formula & space group & system & theory & remark & result & experiment \\
\hline
(10$\bar{1}$1)-oriented CeAl$_{2}$Ge$_{2}$ surface & P$\bar{3}$m1, #164 & 9.7 Å thick film & DFT-LDA & - & mean density of states in a window of roughly ±0.2 eV centred on E$_{F}$ 2.106 states/eV per atom; spin polarisation of the electronic states near the Fermi level 71.39 %; largest single-site spin moment (m$_{max}$) 0.769 Bohr magnetons & - \\
Co$_{5}$Ni$_{6}$Cu & Cmmm, #65 & - & HSEsol & doubtful: the run may have ended in a false, metastable or unconverged electronic or spin state & mean density of states in a window of roughly ±0.4 eV centred on E$_{F}$ 0.348 states/eV per atom; spin polarisation of the electronic states near the Fermi level -38.73 % & - \\
MgSc3Ni2 & P4/mmm & - & DFT-LDA & - & mean density of states in a window of roughly ±0.4 eV centred on E$_{F}$ 0.842 states/eV per atom & - \\
Cd$_{2}$HgZnTe$_{4}$ & Amm2, #38 & vanadium-for-zinc substitution, 1-in-4 replacement & DFT-LDA & doubtful: it includes the strain energy of another functional's geometry & ΔE$_{sub}$ 1.64 eV & - \\
SC16 GaAs & Pa-3 & - & PET-OMat-S (machine-learned potential) & - & formation energy per atom -0.20 eV atom⁻¹ & GaAs (zincblende, F-43m): formation enthalpy = -74 kJ/mol, or -0.383 eV/atom \\
(100)-oriented Ni$_{2}$ZrGe$_{2}$ surface & P4/nmm, #129 & 3.8 Å thick film & DFT (PBEsol) & - & vacuum work function 4.54 eV & - \\
CaCu2Al3 & P6/mmm & - & DFT (r2SCAN) & - & average volume per atom 16.9 Å³/atom & - \\
TiFeP & P-62m & Se substituting for P (next to 3 Fe and 6 Ti), 1 in 9 & hybrid DFT (HSE06) & - & mean density of states in a window of roughly ±0.4 eV centred on E$_{F}$ 0.331 states/eV per atom & - \\